Calculations on the reaction SiH4 → SiH3* + H* on bare ruthenium(0001) (1.01 nm² cell) with RPBE//r²SCAN+rVV10 (remark: not checked against measurements; other bonds change too) yield an energy of the adsorbed products relative to the separated reactants of -2.18 eV.
Calculations on an O atom (bonded to 2 Si at 1.61 to 1.72 Å with an angle of 146°; 3.3 Å from the defect's centre; 0.8 Å into the Si from the interface) at interstitial H (charge -1; 3.1 Å into the Si from the interface) in a stack of Si(001)–SiO2 interface model 2 with r²SCAN ΔSCF on HSE06 geometries (remark: atoms' shifts narrowly missed their lab check; one small model of the interface; includes this model's interface dipole) yield an O 1s core-electron binding energy shift (ΔCEBE), zeroed at the interior average of the amorphous SiO2 film without the defect of -2.40 eV.
With r²SCAN ΔSCF on r²SCAN+rVV10 geometries, we obtain for a B atom (bonded to 3 H, and to O of the surface) of intact adsorbed BH3 on hydroxyl-terminated α-Al2O3(0001) at a bridging OH coverage of 15.3 nm⁻² (coverage 0.73 per nm²) (remark: not checked against measurements) an EB(B 1s) − EB(B 1s of B bonded to 3 H in gas-phase BH3) of -4.57 eV, a B 1s XPS shift due to initial-state effects, relative to B with 3 bonded H neighbors in BH3 vapor of -2.09 eV and a final-state effect on the B 1s core-electron binding energy shift from B bonded to 3 H in gaseous BH3 of -2.48 eV.
With r²SCAN+rVV10, we obtain for the reaction O-[C3H9Si]* + Zr(NMe2)4 → O-Zr(NMe2)3* + [C3H9Si]NMe2 (Zr(NMe2)4 = tetrakis(dimethylamido)zirconium) at a full inhibitor layer of (dimethylamino)trimethylsilane (bound by SiMe3(NMe2) + H* → SiC3H9* + C2H7N; 2.8 per nm²), less one molecule per cell, on amorphous SiO2 with 4.1 OH per nm² (1.45 nm² cell) (remark: one patch of a glass that a learned potential made; the slab has a lower form) a net Bader charge of the reacting O atom at the TS of -1.68 e, a net Bader charge of the reacting Si atom at the TS of 2.98 e, a net Bader charge of the reacting Zr atom at the TS of 2.35 e and a net Bader charge of the reacting N atom at the TS of -1.24 e.
Calculations on the gas-phase reaction Hf(NMe2)3(StBu) → Hf(NMe2)3(SH) + Me2C=CH2 with transition-state theory on r²SCAN-D4//PBE0-D3(BJ) (remark: not checked against measurements) yield a log10 k∞ (s⁻¹) at 200 °C of -6.6, a log10 k∞ (s⁻¹) at 300 °C of -2.9 and a log10 k∞ (s⁻¹) at 400 °C of -0.4.
With optB88-vdW//rev-vdW-DF2, we obtain for CH2CCCHCHCH on the (211) surface of rhodium (remark: the same calculation in rev-vdW-DF2 missed its lab check) a formation energy referenced to gas-phase CH4 and H2 of 5.32 eV.
Calculations on the H-transfer step from adsorbed CHC(O)CH2O to the Cu(111) surface, CHC(O)CH2O* → CHC(O)CHO* + H* with RPBE//rev-vdW-DF2 yield an activation barrier relative to the adsorbed reactant of 1.12 eV.
With optB88-vdW//rev-vdW-DF2, we obtain for the reaction Ir(MeCp)(cod)* → Ir(cyclo[C(CH2)CHCHCHCH])(cod)* + H* on Ir(111) precovered with 0.6 (MeCp) per nm² (1.61 nm² cell, cod: 1,5-cyclooctadiene) (remark: the same calculation in rev-vdW-DF2 missed its lab check on clean surfaces' barriers) an activation barrier relative to the adsorbed reactant of 0.91 eV.
With r2SCAN, we obtain for an O atom (bonded to 2 In and 2 Ga; 3.58 Å from the defect) at an O vacancy holding two H (charge +2; as one H on metal and a hydroxyl; the missing O was bonded to 1 In and 3 Ga; nearest metals Ga at 1.9 Å, Ga at 2.2 Å, Ga at 2.3 Å, In at 2.5 Å and Ga at 3.6 Å) in amorphous ternary oxide containing indium and gallium in a mole ratio of 1 to 5 (remark: not checked against measurements; a learned potential made the glass; without the cell's charged background, about 0.2 eV higher per unit of positive charge; with the core hole its sign may differ) an initial-state chemical shift of the O 1s binding energy from its mean in the defect-free film of 0.30 eV and an initial-state O 1s core-level binding energy shift relative to the same atom in the defect-free structure of 0.34 eV.
Calculations on the reaction Zn* + 2 F* + Hacac(g) → ZnF(acac)(g) + HF(g) at the added Zn atom (originally bonded to 5 F) on ZnF2(110) with one added ZnF2 unit (1.65 nm² cell) with ωB97M-V//r²SCAN+rVV10 (remark: r2SCAN+rVV10 missed its lab check on which materials etch) yield an energy of the overall reaction per atom removed of 1.82 eV.
Calculations on the band of the As-H stretch of AsH2 bonded to Si (the lower in wavenumber of 2 such; one mode per cell) at the reacting site after the step AsH3(g) → AsH2* + H* (at neighbouring atoms of two dimers in one row (bare Si and bare Ge)) on clean, 2×1-reconstructed (001) face of silicon (2.4 nm² cell) with rev-vdW-DF2 (remark: not checked against measurements; the product may have lower forms) yield an infrared intensity I⊥ (per cell, field perpendicular to the surface plane) of 0.9 km/mol.
With DD-r²SCAN, we obtain for Be on C's site in 4H-SiC [P63mc] (on the quasi-cubic site of C, net spin 0 μB at charge +2 and 1 μB at charge +1, in a metastable form at charge +1) (remark: it has rearranged away from the named sites; one charge is never the lowest (negative U); such values missed their lab check) a Franck–Condon energy EFC in final charge state +2, from the ground-state geometry of initial charge state +1 of 0.54 eV, a Huang–Rhys factor in charge state +2, starting from the geometry of charge state +1 of 12, a 1D effective phonon energy ħΩ, charge +2, +2/+1 CCD of 39 meV, a Franck–Condon energy EFC in final charge state +1, from the ground-state geometry of initial charge state +2 of 0.51 eV, a Huang–Rhys factor in charge state +1, starting from the geometry of charge state +2 of 12 and a 1D effective phonon energy ħΩ, charge +1, +2/+1 CCD of 37 meV.
Calculations on carbon substituting for oxygen (CO) in m-zirconium oxide (charge +1, spin 1/2, on the O site with 3 Zr at a mean 2.09 Å, about C1 symmetry, nucleus: C with 1 O at 1.38 Å and 3 Zr at 2.28 to 2.50 Å, part of the defect and with the most spin) with HSE06 (remark: this charge is never the stable one) yield a smallest-magnitude principal value of the ¹³C hyperfine tensor of 3.85 MHz, a principal ¹³C hyperfine coupling constant of intermediate magnitude of -5.06 MHz, a ¹³C hyperfine principal value Azz (largest in magnitude) of 173 MHz and a core polarisation term of the ¹³C isotropic HFCC of -67.9 MHz.
Calculations on an O atom (bonded to 1 Ga and 3 Zn; 3.64 Å from the defect) at an O vacancy (charge +2; the missing O was bonded to 1 Ga and 3 Zn; nearest metals Zn at 2.2 Å, Zn at 2.4 Å, Ga at 2.4 Å, Zn at 2.6 Å and Ga at 3.1 Å) in non-crystalline In–Ga–Zn oxide with [In]:[Ga]:[Zn] = 1:1:4 with LAK on r²SCAN geometries (remark: such values missed their lab check; a learned potential made the glass) yield a ¹⁷O QCC (C_Q) of 1.54 MHz.
With PBEsol, we obtain for Ga-La co-doped wurtzite AlN with 12.5% Ga and 12.5% La on the cation sites (stress-free, one quasi-random Al36Ga6La6N48 cell) (remark: the same calculation in r2SCAN+rVV10 missed its lab check) an electromechanical coupling factor kt² of 6.6 %.
With PBE0-D3(BJ)//ωB97X-D3(BJ), we obtain for the gas-phase dissociative ionization e⁻ + Mg(O2CH)2 → Mg(O2CH) + O2CH⁺ (rearranged) + 2 e⁻ (remark: not checked against measurements) a thermochemical threshold at 0 K of 13.01 eV.
With r²SCAN+rVV10, we obtain for Zn-Hf co-doped wurtzite AlN with 12.5% Zn and 12.5% Hf on the cation sites (stress-free, one quasi-random Al36Zn6Hf6N48 cell) a volume/cation of 22.14 Å³, an axial ratio of 1.572 and a mean internal coordinate u of 0.3876.
With B2GP-PLYP-D3(BJ)//ωB97X-D3(BJ), we obtain for the gas-phase dissociative ionization e⁻ + Sn(NEtMe)3 → Sn(NEtMe)2⁺ + NEtMe + 2 e⁻ (remark: not checked against measurements) a thermochemical threshold at 0 K of 7.69 eV.
Calculations on an isolated pair of neutral Zr and Pd atoms (lowest electronic state found, relative to the separate atoms) with scalar-relativistic Hartree-Fock (remark: not checked against measurements) yield an interaction energy at a separation of 1.3 Å of 46.16 eV, an interaction energy at a separation of 1.4 Å of 28.77 eV, an interaction energy at a separation of 1.5 Å of 17.75 eV, an interaction energy at a separation of 1.6 Å of 10.84 eV, an interaction energy at a separation of 1.8 Å of 3.840 eV and an interaction energy at a separation of 2 Å of 1.193 eV.
With PBE0-D3(BJ), we obtain for gaseous Y(iPr-fmd)3 (iPr-fmd: N,N'-diisopropylformamidinato) a molecular dipole of 0.00 D, an E(HOMO) of -5.71 eV, a calculated frontier orbital energy gap of 5.52 eV, a ZPE of 1699.1 kJ mol⁻¹, a standard absolute molar entropy, 298 K of 905 J/(mol K) and an ω of the strongest IR band (harmonic) of 1634 1/cm.
Calculations on gaseous SnCl2(acac) (name: (acetylacetonato)dichlorotin) with ωB97M-V//ωB97X-D3(BJ) (remark: not checked against measurements) yield a first adiabatic ionization energy of 6.61 eV.
With LAK, we obtain for Bi2Te3-type In2Te3 [R-3m] (r2SCAN structure) (remark: without dispersion, so weakly bound layers or chains may lie too far apart) a Fermi velocity averaged over the Fermi surface of 4.91 ×10⁵ m/s.
With HSE06 on r²SCAN+rVV10 geometries, we obtain for an isolated slab with 6 metal-atom layers built from bulk P42/nmc HfO2 in the (001) orientation (indexed on a 3.6 × 3.6 × 5.2 Å cell, with 1 × (3 O replaced by 2 N) on each face per 25 Å² cell) (remark: not checked against measurements; the film left that phase as it relaxed, and what it became depends on the search) a surface excess energy per unit area, averaged over the top and bottom surfaces and referenced to the crystal and free NH3 and H2O at 0 K of 4.269 J/m², a relative energy (references: monoclinic P21/c bulk, free NH3 and free H2O, 0 K) of 1283.7 meV per cation, a ΔE per 3 O → 2 N substitution (vs. bare film, NH3 in, H2O out, negative if favorable) of 4.665 eV and an absolute electrostatic potential energy difference between the vacuum regions on either side of the slab of 0.00 eV.
Calculations on an isolated pair of neutral Ni and Ru atoms (lowest electronic state found, head-on collision, by centre-of-mass energy) with scalar-relativistic CCSD(T) (remark: not checked against measurements; less sure, as one determinant describes the pair poorly) yield a distance of closest approach at 30 eV of 1.253 Å, a distance of closest approach at 100 eV of 1.020 Å and a distance of closest approach at 300 eV of 0.807 Å.